Simulation summary

| Crystal | Space group | Case | Theory | Remark | Result |
|---|---|---|---|---|---|
| amorphous HfO₂/amorphous In₃GaZn₂O₈ heterostructure | - | Hf atom (bonded to 6 O at 2.05 to 2.14 Å; 2.3 Å from the defect's centre; 1.2 Å into the amorphous HfO2 from the interface) at an O vacancy (charge +2; 0.7 Å into the amorphous In3GaZn2O8 from the interface) in a stack | r2SCAN ΔSCF on HSE06 geometries | atoms' shifts narrowly missed their lab check; one small model of the interface; the frozen core made Hf's shifts 21% too large in test molecules | Hf 4f core-level shift with respect to the mean binding energy in the interior of a-HfO₂ without the defect 0.38 eV |
| m-HfO₂ | - | S_O-Y_Hf, charge -1, on the O site with 3 Hf at 2.04 to 2.14 Å, atom: Hf with 6 O at 2.05 to 2.28 Å and 1 S at 2.38 Å, 2.4 Å from the defect | PBEsol ΔSCF on r2SCAN geometries | such values missed their lab check, which had only other elements; the frozen core may make Hf's shifts 10 to 20% too large | Hf 4f core-level shift relative to the perfect crystal -0.46 eV |
| HfSiO4 | I41/amd | N on O's site next to a vacancy of O, charge +3, atom: Hf with 6 O at 2.02 to 2.31 Å and 1 N at 2.34 Å, 2.3 Å from the defect | HSE06 ΔSCF on r2SCAN geometries | such values missed their lab check, which had only other elements; the frozen core may make Hf's shifts 10 to 20% too large | Hf 4f core-level shift relative to the perfect crystal 1.05 eV |
| hexagonal La₂O₃ | - | Hf_La-Hf_La, charge 0, on the O site with 4 La at 2.37 to 2.45 Å, atom: Hf with 5 O at 2.06 to 2.13 Å, part of the defect | r2SCAN ΔSCF | such values missed their lab check, which had only other elements; the frozen core may make Hf's shifts 10 to 20% too large | Hf 4f core-level shift with respect to Hf_La in the +1 charge state -1.13 eV; Hf 4f initial-state CLS vs. Hf_La (q = +1) -0.56 eV; final-state relaxation contribution to the Hf 4f BE shift (reference: Hf on the La sublattice at charge +1) -0.57 eV |